Simulation summary

With PBEsol on HSE06 geometries, we obtain for chromium at the titanium position in anatase titanium(IV) oxide in I4$_1$/amd (charge -1, spin 3/2, about D2d symmetry, nucleus: Cr with 6 O at 1.97 to 1.98 Å, part of the defect and with the most spin) (remark: not checked against measurements) an eQV_zz/h at the ⁵³Cr nucleus of 5.70 MHz.
With DFT-HSE06, we obtain for a Si atom (bonded to 3 N at 1.63 to 1.66 Å; 0.0 Å from the defect's centre; 4.9 Å into the amorphous Si3N4 from the interface at the N face (000-1) of Al0.25Ga0.75N) at a Si dangling bond (backed by three N) (charge +1; 4.9 Å into the amorphous Si3N4 from the interface at the N face (000-1) of Al0.25Ga0.75N) in a stack of Si$_3$N$_4$/Al$_{0.25}$Ga$_{0.75}$N (polar faces) (remark: one small model of the interface) a ground-state intrinsic atomic orbital (IAO) charge on the silicon atom of 1.49 e.
Calculations on the ligand transfer F* + AlCl3 → Cl* + AlFCl2, which hands Cl to a top Hf atom (originally bonded to 5 F and 1 O) on amorphous HfO$_2$ (6.7 F nm⁻²) (lateral cell area of 1.19 nm²) with r²SCAN+rVV10 (remark: this method missed its lab check on barriers; a higher saddle may lie on the way; one patch of a glass that a learned potential made; the barrier may be largely the molecule's release from another site; the saddle may be that of another motion; the surface is metastable, as it has a lower form) yield an energy barrier from the adsorbed state of 0.46 eV, a transition-state energy vs. reactants at infinite separation of -1.77 eV, an E$_{TS}$ − E$_{products}$(ads) of 0.35 eV and an overall activation energy with desorption included, taken as the largest climb from any state to a later one of 2.25 eV.
With optB86b-vdW on r²SCAN geometries, we obtain for beryllium at the nickel position in nickel disilicide (NiSi$_2$) in Fm-3m (chemical-potential range limited by precipitation of the pure elements or by vacancies forming spontaneously, without other compounds as competing phases) (remark: not checked against measurements) a Be impurity formation energy in the Ni-rich limit, referenced to bulk Be of 1.99 eV and a Be impurity formation energy in the Si-rich limit, referenced to bulk Be of 1.01 eV.
Calculations on monoclinic HfO$_2$, space group P21/c, doped with barium (6.25% of cation sites) and containing 3.12% compensating oxygen vacancies (-2% biaxial strain relative to the polar phase's (001) plane, lowest-energy orientation for this phase, one Hf$_{30}$Ba$_2$O$_{62}$ SQS cell) with HSE06 on r²SCAN+rVV10 geometries (remark: not checked against measurements; the monoclinic phase is strongly distorted) yield a HOMO offset relative to the polar Pca2_1 film, with levels aligned at the anions of -0.17 eV and a CBO with respect to the polar Pca21 film, aligned at the anions of -0.23 eV.
With r²SCAN molecular dynamics, we obtain for a recoiling Ga atom in GaSb in F-43m (bonded to 4 Sb, 144-atom cell at 0 K, kicked along [-1 -0.72 0.65], 11° from pointing at a bonded neighbour, on a line that passes 0.5 Å from the Sb atom 2.6 Å ahead, one trajectory after a recoil of 15.7 eV) (remark: the pseudopotentials are a few % off in the closest collision) a recoil atom displacement after 651.74 fs of 1.86 Å.
With ωB97M-V/SMD//B3LYP-D4, we obtain for the third reaction intermediate for HF-induced rupture of the Si-N bond in a Si(NH$_2$)$_2$(OH)-NHSiH$_3$ cluster representing silicon nitride, in aqueous solution (4 further explicit waters, etchant at 1 mol/L, associative path; at this point: adduct) a Si-N Wiberg bond order (bond to the leaving group) of 0.40, an intrinsic atomic orbital (IAO) charge on the Si center of 1.80 e, a partial charge on the leaving nitrogen from intrinsic atomic orbital analysis of -0.94 e and a bond order (Wiberg) of the new Si–F linkage of 0.55.
With DFT-r2SCAN, we obtain for an O atom (neighbours Ga at 1.88 Å (which has 4 O), Ga at 1.88 Å (4 O), Ga at 2.03 Å (5 O); 3.34 Å from the defect) at an O vacancy (charge 0; the missing O was bonded to 2 Ga and 2 Zn; nearest metals Zn at 2.1 Å, Ga at 2.2 Å, Ga at 2.2 Å, Zn at 2.3 Å and Ga at 3.5 Å) in amorphous Ga-Zn oxide (Ga:Zn = 2:1) (remark: not checked against measurements; a learned potential made the glass; with the core hole its sign may differ) an O 1s binding energy shift without final-state effects, relative to the O average in the defect-free film of 0.13 eV and an O 1s binding energy shift in the initial-state approximation, relative to the same atom without the defect of -0.95 eV.
Calculations on the AcBbA BcCaB → AcBbA CaAbC slide of an α-In$_2$Se$_3$-type In$_2$S$_3$ bilayer, upper layer fourfold side down, lower fourfold side up (1 GPa pressure applied perpendicular to the layers, first letter is the lowest site, anion sites in capitals) with DFT (LDA) (remark: not checked against measurements; a layer's own planes slip at some shifts, so it may keep its form only by symmetry; a change to the β form may be easier than sliding) yield an energy barrier to lateral sliding of the layers of 32.49 meV per unit cell and an areal sliding energy barrier of 2.565 meV/Å^2.
With rev-vdW-DF2, we obtain for H adatom on Rh(111) precovered with 9.9 F atoms per nm² (simulation cell of 1.01 nm² in the surface plane) (remark: this method missed its lab check on clean surfaces) a formation energy relative to H$_2$(g) of -0.33 eV and an adsorption energy difference from the bare surface (positive if weaker) of 0.19 eV.
With r²SCAN+rVV10, we obtain for the band of the bend of CH bonded to two C and Hf (the 5th highest in wavenumber of 6 such; 2 modes per cell) at the reacting site after the step Si-H* + HfCp(NMe2)3 → Si-Hf(C5H5)(NMe2)2* + HNMe2 on H-passivated Si(100)-2×1 surface made up of H–Si–Si–H dimers (lateral cell size 1.2 nm²) (remark: not checked against measurements; the product may have lower forms) a surface-normal component of the infrared intensity per cell of 0.2 km/mol.
With r²SCAN+rVV10, we obtain for the etch step (*C)3Si• + NF3(g) → (*C)3SiF + NF2(g) (the dangling bond taking F from NF3) on 4H-SiC(0001) surface with each topmost Si atom terminated by one H atom (periodic slab with a lateral area of 0.98 nm²) (remark: on the hexagonally stacked one of this polytype's two terraces) a bond length d_Si–F in the product for the bond formed in the reaction of 1.61 Å.